We ran DFT (LDA) on rhombohedral Y8CTe3S3 (R-3m, rhombohedral) and found that its N(E) within ~0.4 eV of EF is 0.457 states/eV per atom.